Task: estimate the transition-state theory on r2SCAN+rVV10 result for the reaction [C6H5N]H* + Hf(NEtMe)4 → [C6H5N]Hf(NEtMe)3* + HNEtMe (Hf(NEtMe)4 = tetrakis(ethylmethylamido)hafnium) at a full inhibitor layer of aniline (bound by aniline → C6H6N* + ½ H2; 2.7 per nm²) on pristine W(110) (cell footprint 1.48 nm², gas pressure set to 10 Pa) (remark: not checked against measurements; with estimated vibrations).
Answer: Arrhenius activation energy of the reaction from the adsorbed state (250 °C) 0.62 eV, log10 of the prefactor of the reaction from the adsorbed state in s⁻¹ (250 °C) 9.4, log10 of the rate constant of the reaction from the adsorbed state in s⁻¹ (250 °C) 3.5, log10 of the reverse rate constant in s⁻¹ (250 °C) 11.1 and log10 of the reaction probability per collision (250 °C) -8.1

Task: estimate the r2SCAN+rVV10 result for the reaction F* + Hf(MeCp)2Me(OMe) → OMe* + Hf(MeCp)2MeF (Hf(MeCp)2Me(OMe) = methoxo(methyl)bis(methylcyclopentadienyl)hafnium) on amorphous HfO₂ with a surface F density of 6.7 nm⁻² (1.19 nm² of surface per supercell) (remark: this method missed its lab check on barriers; one patch of a glass that a learned potential made; the saddle may be that of another motion; the slab has a lower form).
Answer: activation barrier (from the adsorbed state) 0.91 eV and transition-state energy (relative to the separated reactants) -1.09 eV

Q: What does transition-state theory on rev-vdW-DF2//r2SCAN+rVV10 give for Mo(CO)6 adsorbed on a full inhibitor layer of trichloro(propyl)silane (bound by Si(nPr)Cl3 → SiC3H7Cl2* + Cl*; 1.7 per nm²), less one molecule per cell, on bare (100) face of TiN (cell footprint 1.78 nm², gas pressure set to 10 Pa) (remark: not checked against measurements; its electronic state is in doubt; with estimated vibrations)?
A: The log10 of the equilibrium fractional coverage by the intact molecule, ignoring reactions (250 °C) is -5.0.

Task: estimate the transition-state theory on ωB97M-V//r2SCAN+rVV10 result for the reaction O-H* + Ru(tmm)(CO)3 → O-Ru(CO)3(tmm·H)* (Ru(tmm)(CO)3 = tricarbonyl(trimethylenemethane)ruthenium) at a full inhibitor layer of 1,3-diisopropylimidazol-2-ylidene (bound by IiPr + H* → C9H17N2*; 0.7 per nm²) on methylated a-SiO₂ slab modeling SiOCH, bearing 2.8 Si-CH₃ groups and 1.4 OH groups per nm² (cell footprint 1.45 nm², gas pressure set to 10 Pa) (remark: not checked against measurements; one patch of a glass that a learned potential made; the product can fall back, so it assumes a further step that takes 1 s; the slab may have a lower form; with estimated vibrations).
Answer: log10 of the net rate per site in s⁻¹, ignoring competing reactions (150 °C) -28.1, log10 of the net rate per site in s⁻¹, ignoring competing reactions (250 °C) -23.8 and log10 of the net rate per site in s⁻¹, ignoring competing reactions (350 °C) -22.1